Calculated properties

crystal  space group  system  method  remark  result
zinc blende Si0.5Ge0.5  F-43m  gallium-oxygen pair (Ga(Si)–O(i)), ordered alloy, q = -1  r2SCAN meta-GGA  such values missed their lab check; one k-point can split like atoms by about 0.3 eV  initial-state Ge 2p core-level shift ΔE_B with respect to the perfect crystal for the atom at 1.1 Å from the defect centre -0.62 eV; initial-state Si 2p core-level shift ΔE_B with respect to the perfect crystal for the atom at 2.7 Å from the defect centre -0.21 eV; ΔE_B(Si 2p) relative to the perfect crystal (initial state, mean of 2 atoms 3.1 Å from the defect centre) -0.46 eV; ΔE_B(Ge 2p) relative to the perfect crystal (initial state, mean of 2 atoms 3.2 Å from the defect centre) -0.56 eV; initial-state ΔE_B(Ge 2p), defective minus perfect crystal, for a single atom 3.7 Å from the defect centre (lower signed value of 2 site types there) -0.57 eV; average initial-state Ge 2p core-level shift (CLS, binding-energy scale) from pristine bulk for 2 atoms in the shell 3.7 Å from the defect center, higher in value of the shell's 2 environments -0.37 eV
a-In-Zn-O (cation ratio In:Zn = 2:1)  -  In atom (bonded to 5 O; 3.05 Å from the defect) at interstitial H (charge -1; as H on metal; nearest metals In at 1.9 Å, In at 2.0 Å, Zn at 2.9 Å, In at 3.1 Å and In at 3.1 Å)  r2SCAN meta-GGA  not checked against measurements; a learned potential made the glass; usually not the lowest form at this charge; without the cell's charged background, about 0.2 eV higher per unit of positive charge; with the core hole its sign may differ  initial-state chemical shift of the In 1s binding energy from its mean in the defect-free film -0.34 eV; initial-state contribution to the In 1s binding energy shift, referenced to the same atom with no defect present 0.02 eV
clean Si(001)-(2×1) surface  -  band of the Si-Si stretch of SiH3 bonded to Si (mixed with the motion of the slab's own bonds; one mode per cell) at the reacting site after the step SiH4(g) → SiH3* + H* (at the two atoms of one dimer (bare Si and bare Si)), 2.4 nm² supercell  r²SCAN+rVV10  not checked against measurements; the product may have lower forms  absolute IR intensity A per cell (E-field perpendicular to the surface) 0.2 km/mol
a single Ta adatom at an A step (with a square microfacet) of Rh(111)  -  -  DFT (PBEsol)  the adatom is metastable, as it's lower once it enters or rearranges the surface  energy change on moving from the terrace to the foot of the step -1.265 eV
reaction 3 MoO2Cl2(g) + 4 N2H4(g) → Mo(s) + 2 MoOCl3(g) + 4 H2(g) + 4 N2(g) + 4 H2O(g)  -  -  r²SCAN+rVV10//rev-vdW-DF2  this method missed its lab check, putting depositions too far uphill  reaction energy without zero-point or thermal corrections -0.23 eV; Gibbs reaction energy at 200 °C, all gases at 1 bar each -6.11 eV; Gibbs reaction energy at 300 °C, all gases at 1 bar each -7.08 eV; Gibbs reaction energy at 400 °C, all gases at 1 bar each -8.07 eV
ordered Hf0.5Zr0.5O2  Pc  substitutional tantalum on the hafnium site (Ta(Hf)), polar orthorhombic phase, Hf and Zr in alternate (001) planes, charge -2, spin 1/2, about C1 symmetry, nucleus: Zr with 7 O at 2.04 to 2.25 Å, 3.4 Å from the atom with the most spin  HSE06 hybrid DFT  hardly checked against measurements for such a metal; this charge is never the stable one; the isotropic part is numerically unsure by about 3 MHz; the isotropic part lacks core polarization  ⁹¹Zr hyperfine interaction tensor eigenvalue closest to zero -13.1 MHz; intermediate-magnitude principal value of the ⁹¹Zr hyperfine tensor -15.4 MHz; zirconium-91 principal hyperfine coupling (largest in magnitude) -15.9 MHz
gas-phase ligand exchange MoH2(EtCp)2 + Zn(C2H5)2 → MoH(C2H5)(EtCp)2 + ZnH(C2H5)  -  -  ωB97M-V//ωB97X-D3(BJ)  -  Eckart transmission coefficient for the highest-energy transition state at 100 °C 1.1; Eckart transmission coefficient for the highest-energy transition state at 200 °C 1.1; Eckart transmission coefficient for the highest-energy transition state at 300 °C 1; Eckart transmission coefficient for the highest-energy transition state at 400 °C 1
hydrogen interstitial defect in a-Sn-Zn-O, Sn/Zn = 1/2  -  avg. over sites  HISS + transition-state theory with r²SCAN prefactors  a learned potential made the glass; not checked against measurements; only 6 of 18 sites gave a value; in r2SCAN it would probably ionise first at some sites  lg(k/s⁻¹) at 100 °C of the lowest-barrier reaction turning metal-bound H into hydroxyl, q = -1 0.2; lg(k/s⁻¹) at 250 °C of the lowest-barrier reaction turning metal-bound H into hydroxyl, q = -1 4.0; lg(k/s⁻¹) at 400 °C of the lowest-barrier reaction turning metal-bound H into hydroxyl, q = -1 6.1
amorphous SiO2 with 4.1 OH per nm²  -  N atom (in a molecule with no bond to the surface; bonded to H and 2 C; accepting an H bond from O) of intact adsorbed HNEtMe, coverage 0.69 per nm²  HSE06 ΔSCF on r²SCAN+rVV10 geometries  its lab check passed, but had no case like this; one small patch, and a learned potential made the glass; the surface is metastable, as it has a lower form; at best metastable, as a reacted form is lower  E_B(N 1s) (adsorbate-free surface E_vac = 0, calibrated to one experimental line) 405.35 eV
[Cr(C5H7O2)(OH)(H2O)3]+ (solvent: water)  -  octahedral, quartet, ligand bound by 2 carbonyl O; ligand, in any protonation state: acetylacetonate  ωB97M-V/SMD//B3LYP-D4 with 12 explicit outer waters  -  total IAO charge on the outer water molecules 0.22 e
restructured variant of non-crystalline Si3N4 carrying both NH and F  -  one impact of a neutral 50 eV Ar atom, incident at 55° from the normal, on a line that passes 0.90 Å from H 0.7 Å above the top and 0.89 Å from N at the top, slab at 0 K, at the moment of the greatest force on the projectile  r²SCAN molecular dynamics  one trajectory, not a mean; a learned potential made the glass  force F exerted on the projectile 30.5 eV/Å; instantaneous distance of the projectile from the nearest nitrogen atom 1.61 Å; projectile depth below the topmost host atom (negative if above) -0.13 Å; projectile's kinetic energy 30.42 eV
baddeleyite (zirconium(IV) oxide)  -  chlorine-fluorine pair (Cl(O)–F(O)), charge -1, spin 1/2, on the O site with 3 Zr at a mean 2.09 Å and the O site with 3 Zr at a mean 2.09 Å, about C1 symmetry, nucleus: O with 4 Zr at 2.10 to 2.29 Å, 2.1 Å from the atom with the most spin  r²SCAN on HSE06 geometries  this charge is never the stable one  oxygen-17 quadrupole coupling constant (QCC) 0.41 MHz; integrated spin magnetization in the atom's Voronoi volume 0.067 electrons
Si-doped InSb (F-43m, 2.3×10²⁰ cm⁻³, 1.56% of In sites substituted)  -  periodically arranged neutral impurities, cell dimensions from r2SCAN+rVV10 for the undoped crystal, no spin-orbit interaction  r2SCAN meta-GGA  not checked against measurements; the band is ill-defined at some k-points  band velocity at the Fermi surface normalized to the undoped band's (corrected for the dopant array's band folding) 1; spectral weight retained by the unfolded band at E_F 94 %; Si character of the band at the Fermi surface 2.1 %; projected weight of the undoped band on the atom to be replaced, at the Fermi surface 0.8 %
C  Fd-3m  N on C's site, neutral, 1 unpaired electron  PBEsol (partly with r²SCAN force constants) + T-matrix  not checked against measurements; leaves out scattering by the defect's spin or reorientation; from a small supercell, whose images affect the defect strongly  frequency of the lowest phonon-scattering resonance, sharp or broad, determined from scattering phase shifts 25 THz
amorphous mixed oxide of indium, gallium and zinc in the atomic proportions 1:3:2  -  O atom (bonded to 2 In and 2 Ga; 3.28 Å from the defect) at an O vacancy (charge 0; the missing O was bonded to 1 In and 2 Ga; nearest metals Ga at 1.6 Å, Ga at 1.8 Å, In at 2.5 Å, Ga at 3.0 Å and Zn at 3.2 Å)  LAK on r²SCAN geometries  such values missed their lab check; a learned potential made the glass  electric quadrupole coupling constant C_Q of the O-17 nucleus 3.15 MHz
MoBr4(ads) → MoBr3(ads) + Br(ads) on MoSi2(112) (tetragonal, Si termination, Cl precoverage 8.1 nm⁻²)  -  1.24 nm² surface supercell  harmonic transition-state theory on r²SCAN+rVV10//rev-vdW-DF2  the same calculation in rev-vdW-DF2 missed its lab check on clean surfaces' barriers; the surface itself rearranges; the layer has a lower arrangement that the search missed; the saddle has no imaginary mode on a rigid slab; the layer rearranges into a higher form than its reference, and a lower one may exist; may include a further rebuilding of the surface; may be too fast, as any rise to the separated fragments isn't counted  log10 of the forward rate constant in s⁻¹ at 200 °C -6.3; log10 of the forward rate constant in s⁻¹ at 300 °C -3.5; log10 of the forward rate constant in s⁻¹ at 400 °C -1.4
a-In-Zn-O (cation ratio In:Zn = 1:5)  -  O atom (of a hydroxyl; neighbours Zn at 1.94 Å (which has 4 O), Zn at 1.97 Å (4 O), Zn at 2.40 Å (4 O); H at 1.014 Å; 1.01 Å from the defect) at interstitial H (charge +1; as a hydroxyl; nearest metals Zn at 2.3 Å, Zn at 2.4 Å, Zn at 2.5 Å, Zn at 2.6 Å and Zn at 3.1 Å)  r2SCAN meta-GGA  not checked against measurements; a learned potential made the glass; without the cell's charged background, about 0.2 eV higher per unit of positive charge; with the core hole its sign may differ  initial-state chemical shift of the O 1s binding energy from its mean in the defect-free film 0.60 eV; initial-state contribution to the O 1s binding energy shift, referenced to the same atom with no defect present 0.60 eV
an antiparallel bilayer of MoGe2N4 with its upper layer shifted 1/6 of the cell's long diagonal from AbBcBbA AcCbCcA stacking  -  sites lettered from the bottom, anions in capitals, AbBcBbA BaAcAaB is at 1/3  r²SCAN+rVV10  not checked against measurements  ΔE relative to AbBcBbA BaAcAaB stacking 67.33 meV per unit cell; interlayer spacing d (between the facing atomic planes) 3.104 Å
an O vacancy with added N near the interface of Al2O3 on Al0.25Ga0.75N(0001)  -  1.1 Å into the amorphous Al2O3 from interface 2, the N face, (000-1), of Al0.25Ga0.75N against Al2O3  HISS  one site in one model; the defect moves or rebonds away from this site; not checked against measurements  energy change upon passivation, with atoms supplied by or released as N2 molecules and the Fermi energy at the center of the Al0.25Ga0.75N bandgap (negative when exothermic) -1.43 eV; reaction energy for defect + NH3 → passivated defect + 3/2 H2 (negative if exothermic), Fermi level at midgap of Al0.25Ga0.75N -0.20 eV
amorphous mixed oxide of indium, gallium and zinc in the atomic proportions 1:2:1  -  O atom (bonded to 1 Ga and 2 Zn; 1.75 Å from the defect) at an O vacancy holding two H (charge +2; as one H on metal and a hydroxyl; the missing O was bonded to 2 Ga and 1 Zn; nearest metals Ga at 1.7 Å, Zn at 2.1 Å, Ga at 2.9 Å, Ga at 3.1 Å and Zn at 3.3 Å)  r2SCAN meta-GGA  not checked against measurements; a learned potential made the glass; includes a lasting rearrangement of the glass; without the cell's charged background, about 0.2 eV higher per unit of positive charge; with the core hole its sign may differ  initial-state chemical shift of the O 1s binding energy from its mean in the defect-free film -0.09 eV; initial-state contribution to the O 1s binding energy shift, referenced to the same atom with no defect present 0.34 eV
V_O defect in amorphous In-Ga-Zn oxide, In/Ga/Zn = 2/1/1  -  number of atoms: 171, sample index: 1  r²SCAN + transition-state theory  a learned potential made the glass; not checked against measurements; corrected for the glass's own relaxation  log10 of the pre-exponential factor of the diffusion coefficient in cm²/s, q = +2, from 100 to 400 °C -1.1
C-substituted rutile TiO2 (1 C_Ti per 16-f.u. cell)  -  stress-free, space group Cm, the ideal rutile cell's axes a ≤ b  r²SCAN+rVV10  not checked against measurements  lattice parameter a 4.588 Å; b lattice parameter 4.608 Å; c-axis lattice constant 2.947 Å; formula-unit volume 31.15 Å3; max(abs(α − 90°), abs(β − 90°), abs(γ − 90°)) 0.4 deg
amorphous W54Si36C10 (a-W54Si36C10)  -  melt-and-quench method  DFT (PBEsol)  a learned potential made the glass  typical distance from each C atom to its closest C neighbor 3.14 Å; C-to-closest-Si separation (typ.) 2.62 Å; C-to-closest-W separation (typ.) 2.06 Å; typical distance from each Si atom to its closest Si neighbor 2.51 Å; Si-to-closest-W separation (typ.) 2.48 Å; typical distance from each W atom to its closest W neighbor 2.72 Å
polar o-HfO2 with 6.25% of the cations replaced by Sc and 1.56% of the O sites left vacant as compensation  -  Hf30Sc2O63 SQS (one configuration), (001) film strained biaxially by -2%, collective polarization reversal, o-t-o path  HSE06 on r²SCAN+rVV10 geometries  -  calculated E_gap (at the transition state) 5.70 eV